Computed values

Crystal	Space group	Functional	Magnetic moment per atom [μB per atom]
rhombohedral Pb$_{3}$CdSe$_{4}$	R$\bar{3}$m	r2SCAN+rVV10	0.00
orthorhombic WGe$_{2}$	Pnma	r²SCAN	0.00